| Compound | Space group | System | Functional | Remark | Work function φ [eV] |
|---|---|---|---|---|---|
| B20 PdAl(110) surface | - | t_film = 3.4 Å | PBEsol | - | 4.44 |
| TaW(001) surface | P-1, triclinic | t_film = 9.1 Å | r²SCAN | - | 4.81 |
| La4InTe3(100) surface | I4/mmm, tetragonal | t_film = 16.0 Å | HSE12 | - | 3.06 |
| TiRh8 | - | film with its surfaces parallel to the (110) planes, approx. thickness: 11 Å, orientation: {100} (parent cubic basis), substitution: Pt for outermost Rh | HSE06 | - | 5.20 |
| MnIr2Al4(0001) surface | R-3m, rhombohedral | t_film = 6.7 Å | HSE06 | - | 3.91 |
| SrPtZn(10-10) surface | P-62m, hexagonal | t_film = 18.8 Å | r²SCAN+SOC | - | 2.24 |
| TaNb2Si6(001) surface | C222, orthorhombic | t_film = 13.1 Å | PBEsol | - | 4.13 |
| SrIrSi(100) surface | P4/nmm, tetragonal | t_film = 6.1 Å | HSE06 | - | 3.11 |
| ScAuAgGa(110) surface | F-43m, cubic | t_film = 4.6 Å | r²SCAN+SOC | - | 4.10 |
| CaLaNi4Ge2(11-20) surface | P-6m2, hexagonal | t_film = 6.1 Å | r²SCAN | - | 3.52 |
| Ba2Ag3Se2S2 | I4/mmm | (100) surface, 7.1 Å film | r²SCAN | - | 4.75 |
| Sc2As | P4/nmm | (001) surface, 7.4 Å film | TASK | - | 1.44 |
| ScCoGe | P-62m | (10-10) surface, 16.5 Å film | HSE12s | - | 3.46 |
| Ru3CoAl4(100) surface | I4/mmm, tetragonal | t_film = 6.2 Å | HSE06 | - | 4.86 |
| Pt2PdB(100) surface | Cmcm, orthorhombic | t_film = 8.4 Å | r²SCAN+SOC | - | 5.16 |
| LiSnS2(10-10) surface | R-3m, rhombohedral | t_film = 5.4 Å | WC | doubtful | 4.78 |
| Ti2PSe2 | R-3m, rhombohedral | 2D form, 2-layer slab | LDA | - | 5.54 |
| Sr2Ag(101) surface | I4/mcm, tetragonal | t_film = 15.8 Å | r²SCAN | - | 2.54 |
| TiNbPdZn(110) surface | P4mm, tetragonal | t_film = 5.9 Å | r²SCAN | - | 4.03 |
| disilicon carbide(110) surface | I4_1/amd, tetragonal | t_film = 8.0 Å | BLYP | - | 4.68 |
| MgZrNi2 | Fm-3m | (110) surface, 4.4 Å film | r²SCAN | - | 3.69 |
| Bi3SbTe2(010) surface | C2/c, monoclinic | t_film = 7.0 Å | PBEsol | - | 4.30 |
| ScPdGa | P-6m2 | (11-20) surface, 13.1 Å film | r²SCAN-L | - | 4.27 |
| CrRu2(100) surface | Pnma, orthorhombic | t_film = 5.1 Å | LDA | - | 4.72 |